HSE06-D3//r²SCAN+rVV10 run on H₂ adsorbed on H-terminated Ge(100)-(2×1) with one H per dimer atom, coverage 0.78 per nm², intact (remark: not checked against measurements) finished: adsorbate binding energy Eb (more negative = stronger binding) = -0.09 eV
r²SCAN+rVV10 run on SiBr₄ on clean α-Al₂O₃(0001), coverage 0.73 per nm², intact (remark: not checked against measurements; at best metastable, as a reacted form is lower in r2SCAN+rVV10) finished: adsorbate binding energy Eb (more negative = stronger binding) = -0.81 eV
RPA@PBEsol//r²SCAN+rVV10 run on MeOH adsorbed on bare Ru(0001), coverage 0.99 per nm², intact (remark: this method missed its lab check) finished: adsorbate binding energy Eb (more negative = stronger binding) = -0.63 eV
ωB97M-V//r²SCAN+rVV10 run on SiMe3Cl adsorbed on Si(100)-(2×1), with one OH and one H on each dimer, and every OH on the same side of the row, coverage 0.85 per nm², intact (remark: not checked against measurements) finished: adsorbate binding energy Eb (more negative = stronger binding) = -0.49 eV